Compound & Space group & System & Theory & Result \\
\hline
Sn$_{4}$CuPd$_{2}$ & R$\bar{3}$m, #166 & - & AM05 & near-Fermi-level density of states (DOS, window half-width ≈ 0.2 eV) 0.373 states/eV per atom \\
TiZrGe$_{2}$O$_{8}$ & Immm, #71 & under an applied pressure of 10 GPa & DD-r²SCANH & calculated smallest direct gap 4.000 eV \\